Simulation summary

DFT-HSE06 run on Pd3Se2 (#155), external pressure of 10 GPa finished: frequency of the lowest Γ-point optical mode (negative values denote imaginary frequencies) = 129.4 1/cm
SevenNet-l3i5 (machine-learned potential) run on SrYZn2Ga2 (#164) finished: frequency of the lowest Γ-point optical mode (negative values denote imaginary frequencies) = 71.17 1/cm
DFT-PBEsol run on NaAgGa2S4 (#121) finished: frequency of the lowest Γ-point optical mode (negative values denote imaginary frequencies) = 53.88 1/cm
DFT-HSE06 run on Mg6GaSn (#123) finished: frequency of the lowest Γ-point optical mode (negative values denote imaginary frequencies) = 76.77 1/cm
DFT-PBEsol run on Pt2AuZn3 (#123), external pressure of 1.5 GPa finished: frequency of the lowest Γ-point optical mode (negative values denote imaginary frequencies) = 48.17 1/cm
DFT-r2SCAN run on SrAlGaB2O7 (R3), -3% biaxial strain in the (0001) plane finished: frequency of the lowest Γ-point optical mode (negative values denote imaginary frequencies) = -55.82 1/cm
DFT-PBEsol run on BeZnSeTe (#156), external pressure of 1.5 GPa (remark: doubtful: the differences between the cells may be largely numerical noise or rounding) finished: frequency of the lowest Γ-point optical mode (negative values denote imaginary frequencies) = 56.25 1/cm
MACE-MPA-0+D3(BJ) (machine-learned potential) run on ordered Rb2Sr2As0.5P0.5Bi (#107) finished: frequency of the lowest Γ-point optical mode (negative values denote imaginary frequencies) = 12.53 1/cm
EAM (force field) run on TaCo3 (#139) finished: frequency of the lowest Γ-point optical mode (negative values denote imaginary frequencies) = 153.4 1/cm
DFT-r2SCAN run on TiCoGe (#189), (0001) plane strained biaxially by +2.4% (remark: doubtful: the result may have an error that comes from the set-up or the analysis) finished: frequency of the lowest Γ-point optical mode (negative values denote imaginary frequencies) = -154.5 1/cm
PET-OMAD-S (machine-learned potential) run on HfIrRhSn (I-4m2) finished: frequency of the lowest Γ-point optical mode (negative values denote imaginary frequencies) = 112.8 1/cm
DFT-r2SCAN run on CaO2 (#15), uniaxial strain ∥ [010]: +3%, transverse dimensions constant finished: frequency of the lowest Γ-point optical mode (negative values denote imaginary frequencies) = 164.3 1/cm, average electronic part of the relative permittivity = 3.173, directionally averaged long-wavelength refractive index = 1.781; vs expt.: unstrained CaO2 (tetragonal, I4/mmm): refractive index 1.895 (at 589 nm)
DFT-PBEsol run on AlAs (#205), lattice fixed to that of GaAs finished: frequency of the lowest Γ-point optical mode (negative values denote imaginary frequencies) = 80.29 1/cm
MACE-MPA-0 (machine-learned potential) run on Lu3C2 (#164) finished: frequency of the lowest Γ-point optical mode (negative values denote imaginary frequencies) = 55.00 1/cm
rigid-ion Morse (force field) run on rutile-type ZrO2 (#136) finished: frequency of the lowest Γ-point optical mode (negative values denote imaginary frequencies) = 145.5 1/cm
DFT-HSE06 run on ordered Mg0.5Zn0.5CuGa (#164) finished: frequency of the lowest Γ-point optical mode (negative values denote imaginary frequencies) = 63.10 1/cm